{"formula": "BaIn2O4", "sg": "I41/amd", "case": "P substituting for O, 1 in 16", "xc": "WC", "net spin moment of the cell [μB]": 1, "largest spin moment on one atom [μB]": 0.599}
{"formula": "Chevrel-phase SrMo6Se8", "xc": "HSE12s", "density of states within about 0.4 eV of the Fermi level [states/eV per atom]": 0.317}
{"formula": "Zr2Mo2C3", "sg": "#160", "case": "neutral Zr_i, 28-atom supercell, referenced to the pure elements", "xc": "PET-MAD-S 1.6 (machine-learned potential)", "defect formation energy [eV]": 4.60}
{"formula": "BaScAu", "sg": "#129", "case": "(1 0 0) surface plane, d_slab = 14.5 Å", "xc": "r2SCAN+D3(BJ)-ATM", "density of states within about 0.2 eV of the Fermi level [states/eV per atom]": 1.345}
{"formula": "Al2PAs", "sg": "#31", "case": "(1 0 0) surface plane, d_slab = 7.9 Å", "xc": "MS1", "remark": "doubtful: it includes the strain energy of another functional's geometry", "surface energy [J/m2]": 0.83}
{"formula": "BaSrF2", "sg": "#166", "case": "(11-20) surface plane, d_slab = 11.0 Å", "xc": "LDA", "remark": "doubtful: it includes the strain energy of another functional's geometry", "surface energy [J/m2]": 0.43}
{"formula": "RuNiCu", "sg": "#44", "case": "(0 1 0) surface plane, d_slab = 9.0 Å", "xc": "PBEsol", "net moment [μB/atom]": 0.33}
{"formula": "VMo2NbO8", "sg": "#65", "case": "neutral Va_O (next to 1 Mo, 1 Nb and 1 V), 24-atom supercell, referenced to the pure elements", "xc": "r2SCAN+D3(BJ)", "remark": "not the ground state; doubtful: it includes the strain energy of another functional's geometry", "defect formation energy [eV]": 5.73}
{"formula": "NaLiCa2Tl2Sn2", "sg": "P-4m2", "xc": "r2SCAN", "density [g/cm³]": 5.913, "mean distance to the nearest neighbour [Å]": 3.224, "mean distance from Na to its 8 nearest neighbours [Å]": 3.314, "mean distance from Li to its 8 nearest neighbours [Å]": 3.198}
{"formula": "ZrCu2Zn", "sg": "#225", "case": "(1 1 0) surface plane, d_slab = 8.7 Å", "xc": "r2SCAN", "surface energy [J/m2]": 1.81}
{"formula": "Pt3Cu", "sg": "R-3m", "case": "(10-10) surface, 6.3 Å film", "xc": "r2SCAN", "density of states within about 0.2 eV of the Fermi level [states/eV per atom]": 1.229}
{"formula": "TaWS2Se2", "sg": "#8", "xc": "optB88-vdW", "remark": "doubtful: it includes the strain energy of another functional's geometry", "energy of formation [eV/atom]": -0.90}
{"formula": "HfTe", "sg": "#187", "case": "(11-20) surface plane, d_slab = 9.2 Å", "xc": "r2SCAN", "surface energy [J/m2]": 1.06}
{"formula": "La3MnRu5Sb6", "sg": "#3", "case": "distant dopant pair", "xc": "r2SCAN", "remark": "doubtful: the cell, or its vacuum, may be too small for this result", "interaction energy of the pair (negative for attraction) [eV]": 0.069}
{"formula": "Co2AgAl", "sg": "#156", "case": "(11-20) surface plane, d_slab = 8.1 Å", "xc": "r2SCAN", "surface energy [J/m2]": 1.33}
{"formula": "Al5P4Sb", "sg": "#82", "case": "Sn_P, substitution level 1/16", "xc": "SCAN+rVV10", "calculated widest gap near the Fermi level [eV]": 0.734, "calculated gap between filled and empty levels [eV]": 0.297}
{"formula": "BaPt2Al2", "sg": "#129", "case": "neutral Pt_i, 30-atom supercell, referenced to the pure elements", "xc": "HSE06", "remark": "doubtful: it includes the strain energy of another functional's geometry", "defect formation energy [eV]": 0.04}
{"formula": "Nb3Te5", "sg": "#1", "case": "neutral Va_Te (site 8 of 10), calculated in a cell of 32 atoms", "xc": "HSE06", "calculated gap between filled and empty levels [eV]": 0.033}
{"formula": "Hf5Zn3", "sg": "#123", "xc": "WC", "calculated band gap [eV]": 0.00}
{"formula": "LaPdPb", "sg": "#189", "case": "(10-10) surface plane, d_slab = 20.1 Å", "xc": "PBEsol", "surface energy [J/m2]": 1.10}
{"formula": "BaBePH", "sg": "#156", "case": "(11-20) surface plane, d_slab = 6.0 Å", "xc": "r2SCAN+D4", "electron affinity [eV]": 2.35}
{"formula": "BaAu2SiSe4", "sg": "I222", "case": "Sb substituting for Si, 1 in 4", "xc": "PBEsol", "substitution energy [eV]": 1.59}
{"formula": "PtCu6Zn", "sg": "#187", "case": "Cd_Cu (site 1 of 2), substitution level 1/18", "xc": "r2SCAN", "lattice constant a [Å]": 5.205, "lattice constant c [Å]": 4.273, "mean distance from the doped site to its 12 nearest neighbours [Å]": 2.675, "change in volume per atom [%]": 2.827}
{"formula": "MnRh5Cu2", "sg": "#139", "xc": "HSE06", "remark": "doubtful: it includes the strain energy of another functional's geometry", "energy of formation [eV/atom]": -0.05}
{"formula": "RbIO2F2", "sg": "#29", "case": "(1 0 0) surface plane, d_slab = 12.7 Å", "xc": "PBEsol", "ionization energy [eV]": 6.18}
{"formula": "Au4Ag3Al", "sg": "#123", "case": "neutral Va_Au (12-fold site), 32-atom supercell, referenced to the pure elements", "xc": "PBEsol", "defect formation energy [eV]": 0.97}
{"formula": "Mo3WPt4", "sg": "Fmm2", "xc": "PET-OMAD-S (machine-learned potential)", "bulk modulus [GPa]": 293}
{"formula": "TiTa2Nb2", "sg": "C2/m", "case": "(100) surface, 13.4 Å film", "xc": "r2SCAN", "surface energy [J/m2]": 2.82}
{"formula": "Fe3CuSb12", "sg": "#148", "case": "neutral Cu_Sb (next to 1 Cu, 1 Fe and 2 Sb), calculated in a cell of 32 atoms", "xc": "PBEsol", "density of states within about 0.4 eV of the Fermi level [states/eV per atom]": 0.631, "spin polarisation near the Fermi level [%]": -14.43, "net spin moment of the cell [μB]": 1.466, "largest spin moment on one atom [μB]": 1.169}
{"formula": "FeNi5", "sg": "#123", "case": "(1 1 0) surface plane, d_slab = 6.9 Å", "xc": "LDA", "density of states within about 0.2 eV of the Fermi level [states/eV per atom]": 1.448, "spin polarisation near the Fermi level [%]": -78.63, "largest spin moment on one atom [μB]": 3.004}
{"formula": "K3Cd3OCl8", "sg": "P1", "case": "middle pair", "xc": "PET-OMat-S (machine-learned potential)", "remark": "doubtful: the cells may differ in a second way, such as a distortion that only some of them made, so their differences needn't come from the stated change", "interaction energy of the pair (negative for attraction) [eV]": 0.212}
{"formula": "Pd2B", "sg": "#58", "case": "Cu_Pd, substitution level 1/16", "xc": "r2SCAN", "lattice constant a [Å]": 4.626, "lattice constant b [Å]": 5.193, "lattice constant c [Å]": 3.148, "mean distance from the doped site to its 3 nearest neighbours [Å]": 2.131, "change in volume per atom [%]": -0.637}